Simulation summary

Q: What does r2SCAN on HSE06 geometries give for interstitial C next to interstitial O in 4H-SiC (P63mc) (4H polytype, charge +1, spin 1/2, about Cs symmetry)?
A: The total spin population on the C atoms is 0.78 electrons, the total spin population on the O atoms is 0.00 electrons and the total spin population on the Si atoms is 0.22 electrons.